First-principles data

We ran transition-state theory on HSE06-D3(BJ)//r2SCAN+rVV10 on the reaction Si-N-H* + AlMe3 → Si-N-AlMe2* + CH4 (next cycle's ligand exchange; following N-H* + SiCl4 → N-SiCl3* + HCl and then N-SiCl3* + NH3 → N-SiCl2(NH2)* + HCl and then N-SiCl2(NH2)* + NH3 → N-SiCl(NH2)2* + HCl and then N-SiCl(NH2)2* + NH3 → N-Si(NH2)3* + HCl; the grafted Si is bonded to one NH of the surface) on β-Si3N4(0001) slab with 6.0 NH2 and 6.0 NH surface sites per nm² (computational cell spanning 1.50 nm^2) (remark: r2SCAN+rVV10 missed its lab check on barriers) and found that its log_10 r for barrier crossing from the gas phase (r in s⁻¹ per unoccupied site, p = 1 Torr, T = 400 °C) is 1.9, its log10 surface reaction rate constant (s⁻¹, from the adsorbed state, 100 °C) is -4.2, its log10 surface reaction rate constant (s⁻¹, from the adsorbed state, 200 °C) is -0.8, its log10 surface reaction rate constant (s⁻¹, from the adsorbed state, 300 °C) is 1.4 and its log10 surface reaction rate constant (s⁻¹, from the adsorbed state, 400 °C) is 2.9.

When the ligand transfer F* + SOCl2 → Cl* + SOFCl, which hands Cl to a top Hf atom (originally bonded to 6 F) on glassy HfF4 (in-plane supercell area: 1.39 nm2) is calculated with transition-state theory on ωB97M-V//r2SCAN+rVV10 (remark: r2SCAN+rVV10 missed its lab check on barriers; a lower path may exist; one site of one small amorphous model; the barrier may be largely the molecule's release from another site; the products lie above the transition state), the log10 of the pseudo-first-order rate constant in s⁻¹ per free site, from the gas at 1 Torr and 150 °C is 1.8, the log10 of the pseudo-first-order rate constant in s⁻¹ per free site, from the gas at 1 Torr and 250 °C is 1.5, the log10 of the pseudo-first-order rate constant in s⁻¹ per free site, from the gas at 1 Torr and 350 °C is 1.3, the log10 k_ads→TS (s⁻¹) at 150 °C, adsorbed state as reactant is 2.5, the log10 k_ads→TS (s⁻¹) at 250 °C, adsorbed state as reactant is 4.4 and the log10 k_ads→TS (s⁻¹) at 350 °C, adsorbed state as reactant is 5.7.

When the ligand transfer F* + B(CH3)3 → CH3* + BF(CH3)2, which hands CH3 to a top Si atom (originally bonded to 3 O and 1 F) on α-cristobalite SiO2(101) with 4.9 F atoms per nm² (in-plane supercell area: 1.63 nm2) is calculated with transition-state theory on r2SCAN+rVV10 (remark: this method missed its lab check on barriers), the log10 of the pseudo-first-order rate constant in s⁻¹ per free site, from the gas at 1 Torr and 150 °C is -19.6, the log10 of the pseudo-first-order rate constant in s⁻¹ per free site, from the gas at 1 Torr and 250 °C is -16.0, the log10 of the pseudo-first-order rate constant in s⁻¹ per free site, from the gas at 1 Torr and 350 °C is -13.5, the log10 k_ads→TS (s⁻¹) at 150 °C, adsorbed state as reactant is -11.5, the log10 k_ads→TS (s⁻¹) at 250 °C, adsorbed state as reactant is -7.4 and the log10 k_ads→TS (s⁻¹) at 350 °C, adsorbed state as reactant is -4.6.

When the reaction GeH4(g) + H* → GeH3* + H2(g) (exchange with a surface group; the molecule's Ge atom gives one of its own H atoms to the leaving group, and takes the surface's) at a surface N atom on H-passivated GaN(000-1) (0.75 ML H coverage, 1.05 nm² surface cell) is calculated with transition-state theory on ωB97M-V//r2SCAN+rVV10 (remark: not checked against measurements; a lower path may exist), the lg(r/s⁻¹) per free surface site, gas → TS, 1 Torr, 700 °C is -6.8, the lg(r/s⁻¹) per free surface site, gas → TS, 1 Torr, 900 °C is -4.3, the lg(r/s⁻¹) per free surface site, gas → TS, 1 Torr, 1100 °C is -2.4, the log10 k (s⁻¹) for barrier crossing starting from an intermediate, 700 °C is -2.4, the log10 k (s⁻¹) for barrier crossing starting from an intermediate, 900 °C is 0.5 and the log10 k (s⁻¹) for barrier crossing starting from an intermediate, 1100 °C is 2.6.

When the etch step (*Ge)2(*GeH)Ge(CH3) + H2O(g) → (*Ge)2Ge(CH3)(OH) + *GeH2 (H2O breaking the Ge-Ge dimer bond) on Ge(100)-(2×1):H with one H per dimer atom (lateral cell size: 1.28 nm²) is calculated with transition-state theory on RPBE//r2SCAN+rVV10 (remark: r2SCAN+rVV10 missed its lab check on barriers), the common logarithm of the rate in s⁻¹ per empty site for crossing the barrier from the gas at 1 Torr and 25 °C is -24.4, the common logarithm of the rate in s⁻¹ per empty site for crossing the barrier from the gas at 1 Torr and 250 °C is -12.8 and the common logarithm of the rate in s⁻¹ per empty site for crossing the barrier from the gas at 1 Torr and 600 °C is -6.6.

When the etch step (*C)3Si• + HF(g) → (*C)3SiF + H(g) (the dangling bond taking F from HF) on H-covered 4H-SiC(0001) with one adatom bound to each topmost Si (lateral cell size: 0.98 nm²) is calculated with transition-state theory on r2SCAN+rVV10 (remark: this method missed its lab check on barriers; a lower path may exist; on the hexagonally stacked one of this polytype's two terraces; semilocal DFT tends to lower or remove radicals' barriers), the common logarithm of the rate in s⁻¹ per empty site for crossing the barrier from the gas at 1 Torr and 25 °C is -6.4, the common logarithm of the rate in s⁻¹ per empty site for crossing the barrier from the gas at 1 Torr and 250 °C is -2.2, the common logarithm of the rate in s⁻¹ per empty site for crossing the barrier from the gas at 1 Torr and 600 °C is 0.3, the log10 of the elementary-step rate constant in s⁻¹ from the adsorbed state at T = 25 °C is -1.0 and the log10 of the elementary-step rate constant in s⁻¹ from the adsorbed state at T = 250 °C is 4.5.

We ran transition-state theory on r2SCAN+rVV10 on the reaction Ge2H6(g) → Ge2H5* + H* (dissociative adsorption) at the two atoms of the upper terrace's last dimer (bare Si and bare Si) on clean silicon (001) 2×1 surface with SB steps of the rebonded type (4.73 nm² simulation cell) (remark: this method missed its lab check on barriers; the steps were kept buckled, though a level form with spins is lower in some methods) and found that its lg(r/s⁻¹) per free surface site, gas → TS, 1 Torr, 400 °C is 2.9, its lg(r/s⁻¹) per free surface site, gas → TS, 1 Torr, 600 °C is 2.6, its lg(r/s⁻¹) per free surface site, gas → TS, 1 Torr, 800 °C is 2.4, its lg(r/s⁻¹) per free surface site, gas → TS, 1 Torr, 1000 °C is 2.4, its log10 k_ads→TS (k in s⁻¹) at 400 °C is 8.6 and its log10 k_ads→TS (k in s⁻¹) at 600 °C is 9.4.

We ran transition-state theory on r2SCAN+rVV10 on the etch step CH3F(g) → CH3 (on 3 Ni) + F (on 3 Ni) (CH3F breaking its C-F bond) on adsorbate-free Ni(111) (in-plane supercell area: 0.83 nm2) (remark: not checked against measurements) and found that its log10 of the pseudo-first-order rate constant in s⁻¹ per free site, from the gas at 1 Torr and 25 °C is -9.5, its log10 of the pseudo-first-order rate constant in s⁻¹ per free site, from the gas at 1 Torr and 250 °C is -3.8, its log10 of the pseudo-first-order rate constant in s⁻¹ per free site, from the gas at 1 Torr and 600 °C is -0.4, its log10 k_ads→TS (s⁻¹) at 25 °C, adsorbed state as reactant is -4.5, its log10 k_ads→TS (s⁻¹) at 250 °C, adsorbed state as reactant is 3.3 and its log10 k_ads→TS (s⁻¹) at 600 °C, adsorbed state as reactant is 7.5.